Simulation summary

Within r2SCAN+rVV10, the (11-1) face of C4P2F12 in P-1, No. 2 is found to have a surface energy of 0.11 J/m².
Within r²SCAN, the (010) face of Pd13Te2 in P-1, No. 2 is found to have a surface energy of 1.09 J/m².
The (301) face of Mg11Ba in I4_1/amd, No. 141 was studied in r²SCAN, where its surface energy equals 0.79 J/m².
Within r²SCAN, the (012) face of AlMn5 in P2/m, No. 10 (remark: perhaps lowered by a distortion) is found to have a surface energy of 1.78 J/m².
The (311) surface of spinel LiTi2O4 in Fd-3m was studied in r²SCAN, where its surface energy equals 1.27 J/m².
Within r²SCAN, the (311) surface of ZnAl2S4 in Fd-3m is found to have a surface energy of 0.69 J/m².
Within r²SCAN, the (010) surface of Ba4Dy2Cu6NiO15 in Cmmm is found to have a surface energy of 0.85 J/m².
The (001) face of VTi4N4 in I4/m, No. 87 was studied in r²SCAN, where its surface energy equals 1.66 J/m².